{"compound": "FeIrSe₃", "space_group": "Cmc2₁", "method": "SevenNet-l3i5 (machine-learned potential)", "enthalpy of formation [eV atom⁻¹]": -0.20}
{"compound": "In₃AsS₃", "space_group": "P2₁/m", "method": "HSE06", "enthalpy of formation [eV atom⁻¹]": -0.42}